Calculated properties

Ni2ZnAl [P4/mmm, #123] by r2SCAN → average imaginary part of the interband relative permittivity (800–2500 nm) 12
Sc4SnSe3 [I4/mmm, #139] by r2SCAN → average imaginary part of the interband relative permittivity (800–2500 nm) 7.3
Nb5Cr4Ru [P4/mmm, #123] by r2SCAN → average imaginary part of the interband relative permittivity (800–2500 nm) 32
MgIr2Si [Cmcm] by r2SCAN → average imaginary part of the interband relative permittivity (800–2500 nm) 25
UNiRuPt [Pmmm] by r2SCAN → average imaginary part of the interband relative permittivity (800–2500 nm) 36
HfTi3Al3 [P63/m, #176] by r2SCAN → average imaginary part of the interband relative permittivity (800–2500 nm) 40
La2IrPtZn4 [Amm2] by r2SCAN → average imaginary part of the interband relative permittivity (800–2500 nm) 30
V3Al [P4/mmm, #123] by r2SCAN → average imaginary part of the interband relative permittivity (800–2500 nm) 34
RhSe [R3m, #160] by r2SCAN → average imaginary part of the interband relative permittivity (800–2500 nm) 31
Co3RuIr4 [P4/mmm] by r2SCAN → average imaginary part of the interband relative permittivity (800–2500 nm) 91
Sc2Rh5Ge [Pbam, #55] by r2SCAN → average imaginary part of the interband relative permittivity (800–2500 nm) 40
Ti4Co4Ge7 [I4/mmm, #139] by r2SCAN → average imaginary part of the interband relative permittivity (800–2500 nm) 38
Mg4PtAu [P4/mmm, #123] by r2SCAN → average imaginary part of the interband relative permittivity (800–2500 nm) 27
HfCoZn [Cmcm, #63] by r2SCAN → average imaginary part of the interband relative permittivity (800–2500 nm) 27
CaYAg2 [P4/mmm, #123] by r2SCAN → average imaginary part of the interband relative permittivity (800–2500 nm) 16
Zr2Pt4AlSi3 [P-4m2, #115] by r2SCAN → average imaginary part of the interband relative permittivity (800–2500 nm) 29
YAu3Al7 [R-3c] by r2SCAN → average imaginary part of the interband relative permittivity (800–2500 nm) 25
PdAu8Sn2 [Immm] by r2SCAN → average imaginary part of the interband relative permittivity (800–2500 nm) 52
Sc5Ir2Ga5 [Immm, #71] by r2SCAN → average imaginary part of the interband relative permittivity (800–2500 nm) 29
ZrNb4Ir5 [P4/mmm, #123] by r2SCAN → average imaginary part of the interband relative permittivity (800–2500 nm) 18
LaRh2GeSi [I4mm, #107] by r2SCAN → average imaginary part of the interband relative permittivity (800–2500 nm) 26
Pd8AgGe2 [Immm] by r2SCAN → average imaginary part of the interband relative permittivity (800–2500 nm) 44
ZnNb6S8 [P-3, #147] by r2SCAN → average imaginary part of the interband relative permittivity (800–2500 nm) 11
NaSn2Sb2 [R-3m] by r²SCAN+rVV10 → average imaginary part of the interband relative permittivity (800–2500 nm) 12